[PET-OMAD-S+D3(BJ) (machine-learned potential)] Cs2RbTlPd2S4 (space group Cm), +1.12% shear strain between [001] and [010]: E(ε) − E(0) = 0.364 meV/atom, τ = 0.409 GPa